Compound, Symmetry, Theory, G-modulus [GPa], E-modulus [GPa]
Ac5 Ga1 Te4, I4/m, DFT-r2SCAN, 26, 66
Mg2Cu3Zn, P-3m1, r2SCAN+rVV10, 39, 104